Compound  System  Functional  Remark  Result
Si monovacancy near the interface between Si3N4 and Si(001)  5.4 Å on the Si side of interface 1, site bonded to 4 Si atoms  DFT-HSE06  one site in one model; one charge is only metastable; this method missed its lab check  E(+1/0) − EV, with EV of amorphous Si3N4 1.42 eV; (+1/0) charge transition level below the CBM of amorphous Si3N4 3.02 eV
substitutional B on the Si site near the Si3N4 surface covered with SiO2  interface 2, depth 0.8 Å into a-SiO2, CN(N) = 1, CN(O) = 3  DFT-HSE06  one site in one model; one charge is only metastable; this method missed its lab check  E(+1/0) − EV, with EV of amorphous Si3N4 -0.57 eV; (+1/0) charge transition level below the CBM of amorphous Si3N4 5.02 eV; E(+1/0) − EV, with EV of amorphous SiO2 1.76 eV; (+1/0) charge transition level below the CBM of amorphous SiO2 5.71 eV